B-for-Si substitution at the (113) twin boundary of C54-TiSi<sub>2</sub>, solute loading 1.4 atoms nm⁻², a the shortest axis, c the longest | r2SCAN (remark: not checked against measurements) | segregation energy from the same sort of site in bulk TiSi<sub>2</sub> (negative if bound) at the most stable site -1.74 eV